Computed values

Sc₃Ru₂Cu(110) surface (space group P4/mmm) (9.1 Å thick film) was studied in r2SCAN-L (remark: doubtful: it includes the strain energy of another functional's geometry), where its E_surf equals 1.7 J m-2.
Within DFT (PBEsol), RuNi₂Ga₃(110) surface (space group P4/mmm) (8.5 Å thick film) is found to have an E_surf of 1.4 J m-2.
BeTlBr₃(001) surface (space group C2/m) (5.4 Å thick film) was studied in HISS+SOC (remark: doubtful: it includes the strain energy of another functional's geometry), where its E_surf equals 0.0 J m-2.
Within hybrid DFT (HSE06), Pd₂Te₃(101̄1) surface (space group R3̄c) (5.8 Å thick film) (remark: doubtful: it includes the strain energy of another functional's geometry) is found to have an E_surf of 0.4 J m-2.
TiNb₃C₂As₂(112̄0) surface (space group P3m1) (6.5 Å thick film) was studied in hybrid DFT (HSE06) (remark: doubtful: it includes the strain energy of another functional's geometry), where its E_surf equals 2.5 J m-2.
Within DFT (r2SCAN), KNa₂CrO₄(100) surface (space group I4̄2m) (14.4 Å thick film) is found to have an E_surf of 0.5 J m-2.
TaMn₂Co₃(010) surface (space group Cmmm) (18.5 Å thick film) was studied in WC (remark: doubtful: it includes the strain energy of another functional's geometry), where its E_surf equals 2.7 J m-2.
VCr₇(100) surface (space group I4/mmm) (4.0 Å thick film) was studied in PET-OMat-S (machine-learned potential), where its E_surf equals 3.1 J m-2.